{"formula": "Li2TiMoO6", "sg": "R3", "case": "Zn substituting for Li (6-fold site), 25% Zn", "xc": "r2SCAN0", "remark": "doubtful", "computed largest energy gap near the Fermi level [eV]": 3.008, "net spin magnetisation per cell [μB]": 1, "highest spin moment of any atom [μB]": 0.828}
{"formula": "BaMn2As2", "sg": "I4/mmm", "case": "Pb substituting for As, 1 in 10", "xc": "PBE", "remark": "not the ground state", "density of electronic states g(E) within roughly 0.4 eV on either side of the Fermi level [states/eV per atom]": 0.750, "spin polarization around the Fermi energy [%]": -18.46, "net spin magnetisation per cell [μB]": 20.66, "highest spin moment of any atom [μB]": 2.325}